CaRh2Si2 in I4/mmm, Ge substituting for Si, 1 in 10 by r2SCAN+SOC => D(E) averaged from about 0.4 eV below to about 0.4 eV above EF 0.328 states/eV per atom
Bi2CaO4 in No. 43 by DFT-r2SCAN (remark: doubtful: it includes the strain energy of another functional's geometry) => formation enthalpy -1.77 eV/atom
(10-10)-oriented Br3CsIn surface in No. 148, film 7.0 angstroms in thickness by DFT-PBEsol => surface energy γ 0.15 J m-2
ordered LaIr2As0.5P1.5 in No. 115 by vdW-DF => D(E) averaged from about 0.4 eV below to about 0.4 eV above EF 0.486 states/eV per atom